Computed values

[HSEsol] Ba2CaTeO6 (Fm-3m): V/N = 14.4 Å³ per atom
[HSE06 hybrid DFT] CoFeF6 (P21/c): V/N = 13.5 Å³ per atom
[r2SCAN+D4] (POCl3)(PO2Cl3) (P1): V/N = 24.5 Å³ per atom
[r2SCAN meta-GGA] Ba2CuReO6 (Imm2), no spin: V/N = 13.8 Å³ per atom
[r2SCAN meta-GGA] iridium vanadium oxide IrVO4 (Pnc2, No. 30): V/N = 10.1 Å³ per atom
[r2SCAN meta-GGA] lithium technetium chloride Li2TcCl6 (C2, No. 5): V/N = 22.5 Å³ per atom
[r2SCAN meta-GGA] lutetium manganese carbide Lu10Mn13C18 (I-43m, No. 217): V/N = 12.1 Å³ per atom
[r2SCAN+U] cobalt protactinium oxide CoPa2O6 (Pbcn, No. 60): V/N = 12.3 Å³ per atom
[r2SCAN meta-GGA] cerium aluminum carbide CeAl3C3 (P63/mmc, No. 194): V/N = 12.8 Å³ per atom
[r2SCAN meta-GGA] Pd2V3TeS6 (P-62m, No. 189): V/N = 16.7 Å³ per atom
[HSE06 hybrid DFT] magnesium vanadium oxide Mg3VO4 (Cmmm, No. 65): V/N = 9.4 Å³ per atom
[r2SCAN meta-GGA] Na4VO4F (P21, No. 4): V/N = 14.9 Å³ per atom